First-principles data

With PET-MAD-S 1.6 (machine-learned potential), we obtain for Tl3ClBr2 (P-6m2, no. 187) (biaxial ε_∥ = +1.2%, (0001) plane) an energy relative to the unstrained cell of 0.722 meV/atom and a mean in-plane stress, positive in tension of 0.266 GPa.
With PBE+D3(BJ), we obtain for TaMoSe4 (Pmmn, no. 59) ((010)-plane biaxial strain: +3%, cell clamped out of plane) an energy relative to the unstrained cell of 21.72 meV/atom and a mean in-plane stress, positive in tension of 5.478 GPa.
Calculations on ZnCdSn2O6 (Cm) (-1.5% uniaxial strain along [001]) with SevenNet-l3i5 (machine-learned potential) yield an energy relative to the unstrained cell of 0.312 meV/atom and a uniaxial stress, positive in tension of -0.510 GPa.
With SevenNet-0 (machine-learned potential), we obtain for VO2 (vanadium dioxide) (I4/mmm, no. 139) (+3% axial strain in the [001] direction) an energy relative to the unstrained cell of 2.405 meV/atom and a uniaxial stress, positive in tension of 1.042 GPa.
Calculations on ordered In0.75Al0.25N (R3m, no. 160) (biaxial ε_∥ = -3%, (10-10) plane) with DFT (PBEsol) (remark: doubtful) yield an energy relative to the unstrained cell of 21.58 meV/atom.
With PBE+D4, we obtain for zinc-blende CdSe (F-43m) (-1.5% biaxial strain in the (111) plane) an energy relative to the unstrained cell of 3.220 meV/atom and a mean in-plane stress, positive in tension of -1.225 GPa.
With SevenNet-l3i5+D3(BJ) (machine-learned potential), we obtain for Bi3Se4Br (C2/m, no. 12) (+1.6% axial strain in the [010] direction) an energy relative to the unstrained cell of 1.028 meV/atom and a uniaxial stress, positive in tension of 0.727 GPa.
With PET-OMat-S+D3(BJ) (machine-learned potential), we obtain for mullite-type Bi2Al4O9 (strained +2.25% in shear between [001] and [010]) an energy relative to the unstrained cell of 1.571 meV/atom and a shear stress of 1.860 GPa.
With TPSS, we obtain for CaPbTe2 (P4/mmm) (+0.8% biaxial strain in the (001) plane) an energy relative to the unstrained cell of 1.142 meV/atom and a mean in-plane stress, positive in tension of 0.808 GPa.
Calculations on Ag4VO4 (I-4) (+0.5% biaxial strain in the (100) plane) with DFT (PBEsol) yield an energy relative to the unstrained cell of 0.133 meV/atom and a mean in-plane stress, positive in tension of 0.458 GPa.
Calculations on LaNdO3 (P3m1, no. 156) (biaxial ε_∥ = -1.6%, (0001) plane) with SevenNet-l3i5 (machine-learned potential) yield an energy relative to the unstrained cell of 6.170 meV/atom and a mean in-plane stress, positive in tension of -3.899 GPa.
Calculations on BaAg2SnS4 (I222, no. 23) (strained +4.5% in shear between [100] and [010]) with CHGNet 0.3.0 (machine-learned potential) yield an energy relative to the unstrained cell of 1.727 meV/atom and a shear stress of 0.486 GPa.
With DFT (PBEsol), we obtain for Ge2Si (P3m1) (+1.5% uniaxial strain along [11-20], other dimensions held) an energy relative to the unstrained cell of 2.328 meV/atom and a uniaxial stress, positive in tension of 2.267 GPa.
With MACE-MPA-0 (machine-learned potential), we obtain for FeCoB (Fmmm) (+1.6% biaxial strain in the (100) plane, other dimensions held) an energy relative to the unstrained cell of 7.670 meV/atom and a mean in-plane stress, positive in tension of 8.376 GPa.
With EAM (force field), we obtain for Fe5Co4Pd (P4/mmm, no. 123) (biaxial ε_∥ = -0.5%, (001) plane) (remark: doubtful: it relaxed to a cell whose proportions differ from the given one's by over 8%) an energy relative to the unstrained cell of 0.182 meV/atom and a mean in-plane stress, positive in tension of -0.471 GPa.
Calculations on YSc2AlN4 (C2/m, no. 12) (biaxial ε_∥ = -1%, (100) plane) with PET-OMat-S (machine-learned potential) yield an energy relative to the unstrained cell of 3.058 meV/atom and a mean in-plane stress, positive in tension of -4.241 GPa.
Calculations on Ta2VNb3C6 (C2/m, no. 12) ((100)-plane biaxial strain: +2.25%, cell clamped out of plane) with PET-OMAD-S (machine-learned potential) yield an energy relative to the unstrained cell of 22.55 meV/atom and a mean in-plane stress, positive in tension of 14.18 GPa.
Calculations on ordered KBr0.5I0.5 (P4/mmm, no. 123) (strained +4.5% in shear between [100] and [001]) with CHGNet 0.3.0 (machine-learned potential) yield an energy relative to the unstrained cell of 0.071 meV/atom and a shear stress of -0.011 GPa.
With Stillinger-Weber (force field), we obtain for ordered Cd0.25Zn0.75S0.75Se0.25 (R3m, no. 160) ((0001)-plane biaxial strain: +3%, cell clamped out of plane) an energy relative to the unstrained cell of 20.84 meV/atom and a mean in-plane stress, positive in tension of 4.785 GPa.
With DFT (PBE), we obtain for cuprite cuprous oxide (-0.75% axial strain in the [001] direction) an energy relative to the unstrained cell of 0.093 meV/atom and a uniaxial stress, positive in tension of -0.179 GPa.
With EAM (force field), we obtain for L10 FeNi (-3% [110] uniaxial strain, lateral dimensions fixed) an energy relative to the unstrained cell of 15.79 meV/atom and a uniaxial stress, positive in tension of -17.11 GPa.
With rigid-ion Morse (force field), we obtain for Sr2ZrSnO6 (P4/m, no. 83) (biaxial ε_∥ = +1%, (110) plane) an energy relative to the unstrained cell of 3.131 meV/atom and a mean in-plane stress, positive in tension of 3.560 GPa.
Calculations on Ge (Ia-3) (+1.5% biaxial strain in the (110) plane) with PET-OMat-S (machine-learned potential) yield an energy relative to the unstrained cell of 3.259 meV/atom and a mean in-plane stress, positive in tension of 1.641 GPa.
Calculations on L11 NiCu (R-3m) (-2% biaxial strain in the (0001) plane) with PET-OMat-S (machine-learned potential) yield an energy relative to the unstrained cell of 11.47 meV/atom and a mean in-plane stress, positive in tension of -8.608 GPa.
With r2SCAN meta-GGA, we obtain for ordered Ge0.75Si1.25C (Pm, no. 6) (biaxial ε_∥ = -0.8%, (100) plane) (remark: doubtful) an energy relative to the unstrained cell of 1.236 meV/atom.
With PET-OMAD-S (machine-learned potential), we obtain for ZrTi3Si4 (Pm) (+3.6% biaxial strain in the (001) plane) an energy relative to the unstrained cell of 30.96 meV/atom and a mean in-plane stress, positive in tension of 8.626 GPa.
With MACE-MPA-0 (machine-learned potential), we obtain for ordered MgS0.5Se0.5 (P4/mmm, no. 123) (-0.75% axial strain in the [110] direction) an energy relative to the unstrained cell of 0.371 meV/atom and a uniaxial stress, positive in tension of -0.832 GPa.
With PET-OMat-S (machine-learned potential), we obtain for MgZn2Te3 (P3m1) (-0.8% biaxial strain in the (11-20) plane) an energy relative to the unstrained cell of 0.848 meV/atom and a mean in-plane stress, positive in tension of -0.555 GPa.
Calculations on Fe2Rh3In (P-3m1, no. 164) (biaxial ε_∥ = +0.5%, (11-20) plane) with PET-OMat-S (machine-learned potential) yield an energy relative to the unstrained cell of 0.612 meV/atom and a mean in-plane stress, positive in tension of 1.310 GPa.
Calculations on ordered W0.5Mo0.5 (Cmmm, no. 65) (biaxial ε_∥ = +0.75%, (010) plane) with PW91 (remark: doubtful) yield an energy relative to the unstrained cell of 2.468 meV/atom.
Calculations on rutile tin dioxide (biaxial ε_∥ = +1.2%, (110) plane) with rigid-ion Morse (force field) yield an energy relative to the unstrained cell of 5.325 meV/atom and a mean in-plane stress, positive in tension of 5.800 GPa.
Calculations on ordered Ge0.75Si0.25 (P3m1, no. 156) (-1.2% axial strain in the [1-100] direction) with Tersoff (force field) yield an energy relative to the unstrained cell of 1.437 meV/atom and a uniaxial stress, positive in tension of -1.747 GPa.